Calculated properties

- fergusonite LaNbO4, interstitial niobium, under the most favorable growth conditions for the defect: r2SCAN with HSE06 band edges E_form at the VBM (q = +5) -13.49 eV, E_form at the VBM (q = +4) -10.90 eV, E_form at the VBM (q = +3) -8.04 eV, E_form at the VBM (q = +2) -4.64 eV, E_form at the VBM (q = +1) -1.06 eV, E_form at the VBM (q = 0) 3.24 eV
- orthorhombic TaMnIrPt (No. 47), Ir-193 Moessbauer spectrometry: DFT (r2SCAN) quadrupole splitting (QS) at the Ir site -0.46 mm/s, Ir-site Vzz -2.87 ×10²¹ V/m², Ir quadrupolar asymmetry parameter ηQ 0.43
- orthorhombic Eu(NH3)2(BH4)2 (No. 60): r2SCAN+U magnetic ordering (Curie) temperature 2.7 K, TMF 4.5 K, Curie–Weiss temperature 4.5 K, magnon energy bandwidth 0.66 meV, stiffness constant D in the magnon dispersion E = Dq² 1.1 meV Å², exchange stiffness constant Aex 0.02 pJ/m
- tetragonal LiSr8 (No. 139): DFT (r2SCAN) ωp 1.64 eV, Fermi velocity vF (rms) 2.62 ×10⁵ m/s, ρλ 54.0 ×10⁻¹⁶ Ω m², minimum plasma frequency 1.45 eV, highest plasma frequency ωp in any direction 1.72 eV, resistivity–mean free path product along the best axis 50.1 ×10⁻¹⁶ Ω m²
- P41212 SiO2(101) on R-3 CaPtF6(01-12): r2SCAN+rVV10 ideal work of separation 1.62 J/m², interface dipole (ID) -0.38 eV
- La(CO3)F (P-62m), Ca on La's site, in the growth that favours it most: r2SCAN with HSE06 band edges (remark: further charges may be stable; The perfect crystal gains by a distortion that a defect or a carrier set off in another calculation, so it is probably unstable at 0 K, and these numbers are for the undistorted form) ΔHf (EF = E_VBM + Eg/2) -0.82 eV
- trigonal NiCr2Te6 (No. 162): r2SCAN+SOC local orbital moment on Cr for spin quantisation along the c axis 0.016 μB, local orbital moment on Te for spin quantisation along the c axis 0.010 μB, Cr orbital moment for magnetization along [1 −1 0] 0.002 μB, Te orbital moment for magnetization along [1 −1 0] 0.012 μB
- P-6m2 InSe(0001) on Fd-3m C(110): r2SCAN+rVV10 with HSE06 band edges ΔEv (InSe relative to C) 1.00 eV, ΔEc (InSe relative to C) -3.20 eV
- Y4Mg3Fe2 (P2/m): r2SCAN+SOC Fe orbital moment for magnetization along [1 0 0.90] 0.046 μB, Fe orbital moment for magnetization along the b axis 0.046 μB
- tetragonal MnIr4CuGa2 (No. 123): r2SCAN+SOC anisotropy constant K 0.34 MJ/m³, MCA energy 0.23 meV per magnetic atom
- hexagonal Y2AgAuS4 (No. 187): r2SCAN+rVV10 Au quadrupolar coupling magnitude 638 MHz, highest Au NQR frequency 319 MHz
- rhombohedral YZnPO (No. 166), vanadium dopant on a zinc site: r2SCAN with HSE06 band edges (2+/+) level relative to the valence band maximum 0.03 eV
- PtRu2O6 (P-3m1): DFT (r2SCAN) AFM ordering temperature (TN) 27 K, Curie–Weiss temperature -224 K, magnon energy bandwidth 88 meV, maximum magnon velocity 30 km s⁻¹
- ZnS (P3m1), electrons: r2SCAN+SOC maximum power factor per unit relaxation time (PF/τ) at 300 K 1.8 ×10¹⁰ W/(m K² s), maximum power factor per unit relaxation time (PF/τ) at 600 K 4.7 ×10¹⁰ W/(m K² s), maximum power factor per unit relaxation time (PF/τ) at 900 K 8.0 ×10¹⁰ W/(m K² s)
- hexagonal Ca2CuZn2P3 (No. 194), CB electrons: r2SCAN+SOC (remark: The undoped crystal's own electrons and holes change the coefficient by 10 μV/K or more up to 10¹⁹ per cm³ at 600 K and up to 10²⁰ at 900 K, and the second set's often at heavier doping and lower temperature too. Those values, of which some even have their sign reversed, hang on the gap, and on giving electrons and holes the same relaxation time. r2SCAN usually makes a gap too narrow. HSE06 gives these bands a gap of 0.88 eV) maximum power factor per unit relaxation time (PF/τ) at 300 K 23 ×10¹⁰ W/(m K² s), maximum power factor per unit relaxation time (PF/τ) at 600 K 62 ×10¹⁰ W/(m K² s), maximum power factor per unit relaxation time (PF/τ) at 900 K 100 ×10¹⁰ W/(m K² s)
- tetragonal MgMnTe2 (No. 115): r2SCAN+SOC local orbital moment on Mn for spin quantisation along the c axis 0.025 μB, Mn orbital moment for magnetization along the a axis 0.025 μB